Computed values

formula & symmetry & system & method & remark & formation enthalpy [eV] \\
\hline
CdHgTe$_2$ & P1, #1 & neutral interstitial Cu, 24-atom cell, chemical potentials of the pure elements & TPSS & doubtful: it includes the strain energy of another functional's geometry & 0.91 \\
O$_4$TaTi & Cmmm, #65 & neutral Ti-on-Ta antisite defect, 24-atom cell, chemical potentials of the pure elements & MACE-MPA-0 (machine-learned potential) & - & -1.48 \\
willemite-II Si3N4 & I-43d & neutral N vacancy, 28-atom cell, N-rich & DFT (PBE) & doubtful: it includes the strain energy of another functional's geometry & 5.29 \\
B1 CsI & - & neutral I monovacancy, supercell of 32 atoms, under cesium-rich conditions & PBEsol+D3(BJ) & doubtful: it includes the strain energy of another functional's geometry & 0.38 \\
GeSi2N4 & P21/m & neutral Si interstitial, 28-atom cell, from the pure elements & DFT (PBEsol) & - & 3.45 \\
GaIn$_3$SSe$_3$ & P3m1, #156 & neutral In-on-Se antisite defect (site 1 of 3), 32-atom cell, chemical potentials of the pure elements & PBE+D3 & doubtful: it includes the strain energy of another functional's geometry & 2.48 \\
Al$_2$As$_7$Ga$_5$ & Cm, #8 & neutral Ga monovacancy (site 4 of 5), 42-atom cell, chemical potentials of the pure elements & r2SCAN meta-GGA & doubtful: it includes the strain energy of another functional's geometry & 3.81 \\
AsIn$_4$Sb$_3$ & P-43m, #215 & neutral Sb-on-As antisite defect, 32-atom cell, chemical potentials of the pure elements & DFT (PBE) & - & 0.12 \\
GaInO$_3$ & R32, #155 & neutral Ga-on-In antisite defect, 40-atom cell, chemical potentials of the pure elements & optB86b-vdW & doubtful: it includes the strain energy of another functional's geometry & -0.85 \\
AsIn$_2$P & R3m, #160 & neutral In monovacancy (next to 1 As and 3 P), 28-atom cell, chemical potentials of the pure elements & MACE-MPA-0 (machine-learned potential) & - & 2.57 \\
CdPbSe$_2$ & P3m1, #156 & neutral Cd-on-Pb antisite defect (site 2 of 2), 32-atom cell, chemical potentials of the pure elements & rev-vdW-DF2 & - & 0.45 \\
Mo$_3$Si$_8$W & C2/m, #12 & neutral Si monovacancy (site 4 of 4), 36-atom cell, chemical potentials of the pure elements & r2SCAN meta-GGA & - & 2.98 \\
ZrTi3O8 & Pm & neutral O vacancy (site 8 of 8), 24-atom cell, from the pure elements & DFT (PBEsol) & - & 5.77 \\
BaO$_3$Ti & Pm, #6 & neutral Ti monovacancy, 30-atom cell, chemical potentials of the pure elements & DFT (PBE) & - & 13.96 \\
KNaLi2Se2 & P4mm & neutral K-on-Na antisite, 24-atom cell, from the pure elements & DFT (PBE) & - & -0.20 \\
Ge$_2$SbScTe$_5$ & P3m1, #156 & neutral Sb-on-Ge antisite defect (site 2 of 2), 36-atom cell, chemical potentials of the pure elements & DFT (PBE) & doubtful: it includes the strain energy of another functional's geometry & 0.73 \\